First-principles data

harmonic transition-state theory on rev-vdW-DF2 run on reaction Cu(hfac)(cod)* → Cu(CF3C(O)CC(CF3)O)(cod)* + H* on Al-terminated θ-CuAl2(001) precovered with 1.6 hfac per nm², 1.83 nm² cell, cod: 1,5-cyclooctadiene, hfac: hexafluoroacetylacetonate (remark: this method missed its lab check on clean surfaces' barriers; the surface itself rearranges; the layer rearranges into a higher form than its reference, and a lower one may exist; an adsorbed state may be short-lived; it may split as it lands; may be too fast, as any rise to the separated fragments isn't counted) finished: lg(k_fwd/s⁻¹) at 200 °C = -7.8, lg(k_fwd/s⁻¹) at 300 °C = -4.1, lg(k_fwd/s⁻¹) at 400 °C = -1.5
harmonic transition-state theory on optB88-vdW//rev-vdW-DF2 run on fragmentation of adsorbed Ni(CO)2 into Ni(CO) and CO adspecies on Al-terminated Ni2Al3(10-11) (remark: the same calculation in rev-vdW-DF2 missed its lab check on barriers) finished: lg(k_fwd/s⁻¹) at 200 °C = 4.4, lg(k_fwd/s⁻¹) at 300 °C = 5.9, lg(k_fwd/s⁻¹) at 400 °C = 6.9, log10 of the reverse reaction rate per site in s⁻¹ at unit coverages and 300 °C = 8.4